Computed values

SnGaV4N2 in P-6m2, No. 187 by r²SCAN -> mean Bader basin volume (V) 9.8 Å³, mean Bader basin volume (Ga) 19.6 Å³, mean Bader basin volume (Sn) 22.8 Å³, mean Bader basin volume (N) 10.4 Å³
BaCaSn2O6 in Pmn21 by r²SCAN -> mean Bader basin volume (Ba) 20.7 Å³, mean Bader basin volume (Ca) 12.4 Å³, mean Bader basin volume (Sn) 9.8 Å³, mean Bader basin volume (O) 13.5 Å³
NiCo2RhO6 in R3 by r2SCAN+U -> mean Bader basin volume (Ni) 8.4 Å³, mean Bader basin volume (Co) 7.8 Å³, mean Bader basin volume (Rh) 10.4 Å³, mean Bader basin volume (O) 10.3 Å³
GaY2As in Cmcm, No. 63 by r²SCAN -> mean Bader basin volume (Y) 16.8 Å³, mean Bader basin volume (Ga) 29.5 Å³, mean Bader basin volume (As) 35.0 Å³
Zr5Si2Se2 in Cmce, No. 64 by r²SCAN -> mean Bader basin volume (Zr) 15.6 Å³, mean Bader basin volume (Si) 21.4 Å³, mean Bader basin volume (Se) 25.6 Å³
RuNpCu2O8 in Cmmm, No. 65 by r2SCAN+U -> mean Bader basin volume (Cu) 8.6 Å³, mean Bader basin volume (Np) 14.0 Å³, mean Bader basin volume (Ru) 9.6 Å³, mean Bader basin volume (O) 11.7 Å³
In4Ag2La3 in C2/m, No. 12 by r²SCAN -> mean Bader basin volume (La) 24.9 Å³, mean Bader basin volume (Ag) 27.0 Å³, mean Bader basin volume (In) 29.0 Å³
Rh3Ba in R-3m, No. 166 by r²SCAN -> mean Bader basin volume (Ba) 22.1 Å³, mean Bader basin volume (Rh) 18.4 Å³
Sn2Ga3ZnY3 in P-62m, No. 189 by r²SCAN -> mean Bader basin volume (Y) 17.0 Å³, mean Bader basin volume (Zn) 17.9 Å³, mean Bader basin volume (Ga) 22.0 Å³, mean Bader basin volume (Sn) 32.4 Å³
PtCoGe2 in Pmc21, No. 26 by r²SCAN -> mean Bader basin volume (Co) 11.7 Å³, mean Bader basin volume (Pt) 18.9 Å³, mean Bader basin volume (Ge) 13.8 Å³
NiCo2Si in I-4m2, No. 119 by r²SCAN -> mean Bader basin volume (Co) 10.2 Å³, mean Bader basin volume (Ni) 10.5 Å³, mean Bader basin volume (Si) 11.1 Å³
W3V2Ta in P4/mmm, No. 123 by r²SCAN -> mean Bader basin volume (Ta) 14.4 Å³, mean Bader basin volume (V) 10.3 Å³, mean Bader basin volume (W) 18.8 Å³